First-principles data

Compound & Space group & Method & ε′(633 nm) & Imaginary relative permittivity (2nk) at 633 nm \\
\hline
Ba2InTeO6 & Fm-3m & DFT-r2SCAN & 1.3 & 1.4 \\